Calculated properties

Q: What does r²SCAN give for AgCa4GeN2 (space group Amm2, #38)?
A: The density of states within about 0.2 eV of the Fermi energy is 0.145 states/eV per atom.

Task: estimate the LAK result for Ge2MgSc2 (space group P4/mbm, #127).
Answer: density of states within about 0.2 eV of the Fermi energy 0.273 states/eV per atom

Q: What does PBEsol give for L21 AlCrNi2?
A: The density of states within about 0.2 eV of the Fermi energy is 0.870 states/eV per atom, the mean Fermi velocity ⟨vF⟩ is 2.296 10⁵ m/s, the spin polarisation in the vicinity of the Fermi level is 7.13 % and the maximum local spin moment is 2.444 Bohr magnetons.

Q: What does r²SCAN give for AgAuPt8 (space group P2/m, #10)?
A: The density of states within about 0.2 eV of the Fermi energy is 1.299 states/eV per atom.

Q: What does PBEsol give for Co4NiPd (space group P3m1, #156)?
A: The density of states within about 0.2 eV of the Fermi energy is 0.884 states/eV per atom, the spin polarisation in the vicinity of the Fermi level is -62.02 %, the maximum local spin moment is 1.719 Bohr magnetons and the local orbital moment on the most magnetic species is 0.078 Bohr magnetons.

Task: estimate the r²SCAN result for Ta2Ir (space group I4/mmm).
Answer: density of states within about 0.2 eV of the Fermi energy 0.936 states/eV per atom and mean Fermi velocity ⟨vF⟩ 3.726 10⁵ m/s

Task: estimate the TM result for MnP-type IrSi (space group Pnma) (+1.5% biaxial strain in the (001) plane).
Answer: density of states within about 0.2 eV of the Fermi energy 0.421 states/eV per atom, E_strain 6.434 meV/atom and average in-plane normal stress (+ tensile, − compressive) 5.066 GPa

Q: What does SCAN+rVV10 give for B2 AlIr (+1.5% equibiaxial strain in (111), other strain components zero)?
A: The density of states within about 0.2 eV of the Fermi energy is 0.266 states/eV per atom, the E_strain is 12.73 meV/atom and the average in-plane normal stress (+ tensile, − compressive) is 9.307 GPa.

Q: What does optB88-vdW give for Ag2Au2Ga (space group P4/mbm, #127) (uniaxial [110] strain of -1%)?
A: The density of states within about 0.2 eV of the Fermi energy is 0.301 states/eV per atom.

Q: What does LDA (VWN) give for Au6GaPd (space group I4/mmm, #139)?
A: The density of states within about 0.2 eV of the Fermi energy is 0.309 states/eV per atom.

Q: What does HSE06 give for AgZn5 (space group Cmmm)?
A: The density of states within about 0.2 eV of the Fermi energy is 0.274 states/eV per atom and the total-energy difference E − E_P-62m is 53.14 meV/atom.

Task: estimate the r²SCAN result for CoGeMo2 (space group F-43m, #216) (using the Fe2CoGe cell parameters).
Answer: density of states within about 0.2 eV of the Fermi energy 0.536 states/eV per atom, mean Fermi velocity ⟨vF⟩ 3.517 10⁵ m/s, spin polarisation in the vicinity of the Fermi level 73.43 % and maximum local spin moment 0.772 Bohr magnetons

Q: What does r2SCAN+rVV10+SOC give for 1T-VSeS (space group P3m1)?
A: The density of states within about 0.2 eV of the Fermi energy is 0.810 states/eV per atom.

Task: estimate the r²SCAN result for InPd7 (space group I4/mmm, #139) (at 5 gigapascals).
Answer: density of states within about 0.2 eV of the Fermi energy 1.150 states/eV per atom

Task: estimate the WC result for Ca2Ir3Sn (space group R-3m).
Answer: density of states within about 0.2 eV of the Fermi energy 0.847 states/eV per atom

Q: What does HSE06 give for IrRu3Zr2 (space group R-3m, #166) ((0001) in-plane biaxial strain of +1.5%) (remark: doubtful: the average over energy may be far from the value at the Fermi level itself, and can even change the other way)?
A: The density of states within about 0.2 eV of the Fermi energy is 0.648 states/eV per atom.

Task: estimate the r²SCAN result for Mg2NbO3 (space group P-3m1) (on the lattice of Mg2VO3).
Answer: density of states within about 0.2 eV of the Fermi energy 0.152 states/eV per atom

Task: estimate the SCAN result for PtRu3Si4Zr2 (space group P-4m2, #115).
Answer: density of states within about 0.2 eV of the Fermi energy 0.565 states/eV per atom

Task: estimate the LDA result for Al4NiSn2Y (space group R-3m, #166).
Answer: density of states within about 0.2 eV of the Fermi energy 0.225 states/eV per atom

Q: What does LAK give for CRe2Si2Y2 (space group C2/m, #12) (at 12 gigapascals)?
A: The density of states within about 0.2 eV of the Fermi energy is 0.482 states/eV per atom.

Task: estimate the HSE06 result for AuInSb4Sn4 (space group P2, #3).
Answer: density of states within about 0.2 eV of the Fermi energy 0.426 states/eV per atom

Task: estimate the PBEsol result for Al4CoIr5 (space group P4/mmm, #123) ((001) in-plane biaxial strain of -0.5%).
Answer: density of states within about 0.2 eV of the Fermi energy 0.513 states/eV per atom, spin polarisation in the vicinity of the Fermi level -58.32 %, maximum local spin moment 1.979 Bohr magnetons, magnetocrystalline anisotropy K per atom (K > 0 for an easy axis) 0.250 meV/atom, magnetocrystalline anisotropy energy density (positive for an easy axis) 3.038 MJ/m³ and local orbital moment on the most magnetic species 0.025 Bohr magnetons

Task: estimate the r2SCAN-L result for MgNbRu2 (space group Fm-3m, #225).
Answer: density of states within about 0.2 eV of the Fermi energy 0.757 states/eV per atom and mean Fermi velocity ⟨vF⟩ 3.972 10⁵ m/s

Q: What does SCAN+rVV10 give for Ni7V (space group Fm-3m, #225) (remark: doubtful)?
A: The density of states within about 0.2 eV of the Fermi energy is 0.880 states/eV per atom, the spin polarisation in the vicinity of the Fermi level is -78.37 % and the maximum local spin moment is 0.962 Bohr magnetons.

Q: What does r²SCAN give for ordered Sn0.4Ge0.3Si0.3 (space group Imm2, #44) (-4.5% equibiaxial strain in (001), other strain components zero)?
A: The density of states within about 0.2 eV of the Fermi energy is 0.050 states/eV per atom, the E_strain is 55.75 meV/atom and the average in-plane normal stress (+ tensile, − compressive) is -8.137 GPa.

Q: What does BLYP give for SrAuGe2 (space group Cmcm) (+1% biaxial strain in the (001) plane)?
A: The density of states within about 0.2 eV of the Fermi energy is 0.371 states/eV per atom.

Task: estimate the r²SCAN result for IrRu7W2 (space group P3m1, #156).
Answer: density of states within about 0.2 eV of the Fermi energy 0.816 states/eV per atom

Task: estimate the LDA result for MgSc3Ni2 (space group P4/mmm).
Answer: density of states within about 0.2 eV of the Fermi energy 0.814 states/eV per atom

Task: estimate the r²SCAN result for RuCuP (space group F-43m) (on the lattice of RuPtP).
Answer: density of states within about 0.2 eV of the Fermi energy 0.528 states/eV per atom, mean Fermi velocity ⟨vF⟩ 5.994 10⁵ m/s, Hill shear modulus 53.21 GPa, Hill-averaged Young's modulus 141.7 GPa, C11 208.9 GPa and C12 106.2 GPa

Q: What does GFN1-xTB (tight binding) give for CGe5Si4 (space group Imm2, #44) ((001) in-plane biaxial strain of -1.5%)?
A: The density of states within about 0.2 eV of the Fermi energy is 0.094 states/eV per atom.

Task: estimate the r²SCAN result for Ru3V2Y (space group P4/mmm, #123).
Answer: density of states within about 0.2 eV of the Fermi energy 0.790 states/eV per atom

Task: estimate the HSE06 result for CuFe2Se4 (space group C2/m).
Answer: density of states within about 0.2 eV of the Fermi energy 0.313 states/eV per atom, spin polarisation in the vicinity of the Fermi level 86.99 % and maximum local spin moment 3.270 Bohr magnetons